MACE-MPA-0 (machine-learned potential) run on Heusler Co2MnGa in Fm-3m, Nb substituting for Ga, 1 in 8 finished: substitution energy = 0.73 eV
PET-MAD-S 1.6 (machine-learned potential) run on LiCuGa2Se4 in I-42m, tetragonal finished: bulk modulus = 52 GPa
PET-OMAD-S (machine-learned potential) run on Nb2WTiC4 in R3m, rhombohedral finished: volume = 10.5 Å³ per atom
DFT-r2SCAN run on K2TlInO4 in P2/m, Zn substituting for In, 1 in 4 finished: substitution energy = 2.94 eV
DFT-r2SCAN run on Ru2GaB in P2_1/m, monoclinic, Si substituting for Ga (SiGa), substituted fraction x = 1/8 finished: substitution energy = -0.38 eV
DFT-r2SCAN run on CsRb4I5 in R-3m, Tl substituting for Rb (site 2 of 2), 1 in 12 finished: lattice constant a = 5.265 Å, lattice constant c = 64.64 Å, mean distance from the doped site to its 6 nearest neighbours = 3.606 Å, change in volume per atom = -0.968 %
SOGGA run on (10-10) Sr6Pt2Au surface in P-31m, trigonal, t_film = 12.9 Å (remark: doubtful: it includes the strain energy of another functional's geometry) finished: surface energy = 0.69 J/m²
DFT-r2SCAN run on Sr4ScTi3O12 in Im-3m finished: density of states within about 0.4 eV of the Fermi level = 0.353 states/eV per atom
HISS run on EuMg2H6 in P4/mmm, Co substituting for Mg, 1 in 8 finished: calculated widest gap near the Fermi level = 1.562 eV, calculated gap between filled and empty levels = 1.562 eV, net spin moment of the cell = 29 μB, largest spin moment on one atom = 6.839 μB
DFT-HSE06 run on Rb2Tl3AgO2S in Pmm2, orthorhombic (remark: doubtful: it includes the strain energy of another functional's geometry) finished: formation energy = -0.49 eV per atom
DFT-r2SCAN run on (001) Rb surface in I4/mmm, tetragonal, t_film = 10.7 Å finished: mean distance to the nearest neighbour = 4.983 Å, distance between the film's outermost nuclei = 8.416 Å, shortest distance between two atoms = 4.941 Å
TM run on LaPd9In2 in P4/mmm, Mg substituting for In, 1 in 4 finished: density of states within about 0.4 eV of the Fermi level = 0.704 states/eV per atom
DFT-PBEsol run on Tl2NiBr4 in P4/mmm, tetragonal (remark: doubtful: the gap is so narrow that the bands may be inverted) finished: hole mass (harmonic mean over directions) = 5.806 m_e
DFT-HSE06 run on r-BN, O substituting for N (ON), substituted fraction x = 1/32 (remark: doubtful: it includes the strain energy of another functional's geometry) finished: substitution energy = 2.09 eV
r2SCAN+SOC run on (11-20) LaZnSi surface in P-6m2, hexagonal, t_film = 4.2 Å finished: work function = 3.36 eV
DFT-r2SCAN run on LaY2Mn4Sn4 in Immm finished: density = 6.488 g/cm³, mean distance to the nearest neighbour = 2.899 Å, lattice constant a = 4.498 Å, lattice constant b = 7.670 Å, lattice constant c = 15.00 Å, mean distance from La to its 6 nearest neighbours = 3.286 Å
DFT-r2SCAN run on Y2Pt3AuAl4 in P-4m2, tetragonal, neutral Al vacancy (VAl) (site 1 of 3), 30-atom simulation cell, with respect to the elemental phases finished: formation energy = 2.59 eV
MACE-MPA-0 (machine-learned potential) run on Ga3Al3N5P in Cm, monoclinic, C substituting for N (CN) (site 1 of 5), substituted fraction x = 1/15 finished: substitution energy = 1.81 eV
r2SCAN+SOC run on HfAg5 in P4/mmm finished: density of states within about 0.4 eV of the Fermi level = 0.484 states/eV per atom
vdW-DF2 run on (11-20) Cd3Hg2S2Te3 surface in R3m, rhombohedral, t_film = 8.8 Å (remark: doubtful: it includes the strain energy of another functional's geometry) finished: surface energy = 0.24 J/m²
PET-OMat-S (machine-learned potential) run on Y2CuTe in Cmcm, orthorhombic finished: volume = 25.6 Å³ per atom
DD-r2SCANH run on RbAu2AsS4 in I222, orthorhombic, P substituting for As (PAs), substituted fraction x = 1/4 finished: calculated widest gap near the Fermi level = 2.638 eV, calculated gap between filled and empty levels = 2.638 eV
HISS+SOC run on (110) MgHfZrZn surface in P4mm, tetragonal, t_film = 6.5 Å finished: density of states within about 0.2 eV of the Fermi level = 0.768 states/eV per atom
DFT-PBEsol run on U3H2O10 in P-1, triclinic, N substituting for O (NO) (site 5 of 5), substituted fraction x = 1/20 finished: net spin moment of the cell = 1 μB, largest spin moment on one atom = 0.292 μB
DFT-PBEsol run on (110) Mg8La surface in I4/mmm, tetragonal, t_film = 6.8 Å finished: surface energy = 0.75 J/m²
DFT-HSE06 run on HfZr3S6 in C2/m, (010) surface, 10.7 Å film finished: density of states within about 0.2 eV of the Fermi level = 0.383 states/eV per atom
DFT-HSE06 run on WMo3SSe7 in Pm, monoclinic, neutral Mo vacancy (VMo) (site 3 of 3), 24-atom host supercell finished: calculated gap between filled and empty levels = 0.000 eV
HSE12 run on Ta2MoSi2C5 in P3m1, trigonal finished: density of states within about 0.4 eV of the Fermi level = 0.286 states/eV per atom
DFT-HSE06 run on MgZn7O8 in C2, monoclinic, neutral Zn vacancy (VZn) (site 2 of 4), 32-atom host supercell finished: calculated widest gap near the Fermi level = 1.876 eV, calculated gap between filled and empty levels = 0.256 eV, net spin moment of the cell = 2 μB, largest spin moment on one atom = 0.602 μB
DFT (LDA) run on (010) TiGa2F8 surface in C2/m, monoclinic, t_film = 10.3 Å finished: electron affinity = 5.63 eV
DFT-HSE06 run on double perovskite Ba2CaReO6 in I4/m, tetragonal, Ta substituting for Re (TaRe), substituted fraction x = 1/4 (remark: doubtful: it includes the strain energy of another functional's geometry) finished: substitution energy = -5.98 eV
DFT (LDA) run on stannite-type Cu2ZnGeTe4, Pt substituting for Cu (PtCu), substituted fraction x = 1/10 (remark: doubtful: it includes the strain energy of another functional's geometry) finished: substitution energy = 0.62 eV